1. BaFe2O4 in I-4: GGA-PBE formation energy from the elements -1.8 eV per atom
2. AlCuZr in Imma: r²SCAN largest local moment 0.61 μB, μ_0M 0.25 T, absolute value of the spin polarization at E_F 2 %, energetic preference for ferromagnetism over the lowest-lying alternative ordering 29 meV per magnetic atom
3. CrFe₃O₆ in Cmc2₁: HSE electronic band gap at the HSE06 level 2.74 eV
4. CrO₆RuSr₂ in Cmc2₁: r2SCAN+U computed VBM–CBM gap 1.1 eV
5. KMn₃O₆ in Cm: r2SCAN+U mass per unit volume 3.53 g/cm^3, formation energy ΔE_cp relative to the most competing phases 7 meV atom⁻¹
6. EuB2O4 in C2/c: r²SCAN shear modulus 36 GPa, E 94 GPa
7. H₂MgW₃ in C2/m: r²SCAN mass per unit volume 13.61 g/cm^3, cohesive energy E_c 4.95 eV per atom, DOS(E_F) 0.202 per eV per atom
8. Ca₄MgO₅ in R-3m: HSE computed smallest valence-to-conduction band separation at the same k-point 5.98 eV, mass per unit volume 3.41 g/cm^3, formation energy ΔE_cp relative to the most competing phases 58 meV atom⁻¹
9. Br₆K₂Mn in P4/mnc: r2SCAN+rVV10 net magnetization 0.0 Bohr magnetons per atom
10. SmBiS in P4/nmm: r2SCAN+rVV10 (remark: 4f moments left out) net magnetization 0.0 Bohr magnetons per atom
11. Ag₂Cs₄F₁₃ in Cmmm: r²SCAN mass per unit volume 4.47 g/cm^3, formation energy ΔE_cp relative to the most competing phases 22 meV atom⁻¹, cohesive energy E_c 2.95 eV per atom
12. PbICl (lead chloride iodide) in P-62m: r2SCAN+rVV10 computed smallest valence-to-conduction band separation at the same k-point 2.66 eV